According to r2SCAN+D3(BJ), rhombohedral AsI3 (arsenic triiodide) [No. 148] (remark: doubtful) has a m_h* (harmonic average over directions) of 1.331 mₑ.

At the DFT-PBE level, orthorhombic hafnium titanium oxide Hf3TiO8 [No. 21] (-1% (001) biaxial strain) (remark: doubtful) shows a m_h* (harmonic average over directions) of 2.908 mₑ.

According to PBE+D3(BJ), rhombohedral AlIn3PAs3 [No. 160] (ε_biax = +1.5% in the (0001) plane, all other strains zero) has a m_h* (harmonic average over directions) of 0.066 mₑ.

At the PBEsol+U level, tetragonal lead tin titanium oxide Pb2SnTiO6 [No. 99] shows a m_h* (harmonic average over directions) of 0.703 mₑ.

At the rev-vdW-DF2 level, cubic KNbO3 (potassium niobate) [No. 221] (remark: doubtful) shows a m_h* (harmonic average over directions) of 1.482 mₑ.

At the PW91 level, rhombohedral ZnMgGe2O6 [No. 146] (cell parameters taken from MgZnSn2O6) shows a m_h* (harmonic average over directions) of 1.931 mₑ.

Experiment gives unstrained SiC (α, hexagonal, P63mc) a hole mass of 1 m_e. According to GFN1-xTB (tight binding), 8H-SiC [P63mc] (+0.75% uniaxial strain along [11-20]) has a m_h* (harmonic average over directions) of 0.913 mₑ, a strain energy E_s of 0.693 meV atom⁻¹ and a uniaxial stress (+ tensile, − compressive) of 2.616 GPa.

According to DFT-PBE, rhombohedral SnSiO4 [No. 166] (remark: doubtful) has a m_h* (harmonic average over directions) of 3.944 mₑ.

At the mBJ level, orthorhombic strontium hafnium titanium oxide Sr3HfTi2O9 [No. 65] (remark: doubtful) shows a m_h* (harmonic average over directions) of 1.540 mₑ.

At the vdW-DF-cx level, NaAgH2O2 [Pma2] (remark: doubtful) shows a m_h* (harmonic average over directions) of 2.520 mₑ.

At the SCAN level, orthorhombic hafnium titanium oxide HfTi3O8 [No. 21] (+0.75% [100] uniaxial strain) (remark: doubtful) shows a m_h* (harmonic average over directions) of 2.326 mₑ.

According to DFT-PBE, rhombohedral magnesium zinc sulfide MgZn4S5 [No. 160] (ε_biax = +3% in the (0001) plane, all other strains zero) has a m_h* (harmonic average over directions) of 0.475 mₑ.

According to PBE+D4, Cd6S3Se2Te [Cm] (-1.5% uniaxial strain along [001]) has a m_h* (harmonic average over directions) of 0.257 mₑ.

At the DFT-PBEsol level, tetragonal barium lead hafnium oxide Ba2PbHf3O9 [No. 123] (remark: doubtful) shows a m_h* (harmonic average over directions) of 1.716 mₑ.

According to PBE+D3(BJ), trigonal GaIn3Te2S2 [No. 156] (+0.75% (0001) biaxial strain) has a m_h* (harmonic average over directions) of 0.198 mₑ, a strain energy E_s of 0.719 meV atom⁻¹ and a ⟨σ_∥⟩ (tension positive) of 0.542 GPa.

According to DFT (LDA), HgZn2S2Se [P3m1] has a m_h* (harmonic average over directions) of 0.168 mₑ, a G_H of 25.94 GPa, a Hill-averaged Young's modulus of 69.54 GPa, a C11 of 110.1 GPa and a C12 of 52.26 GPa.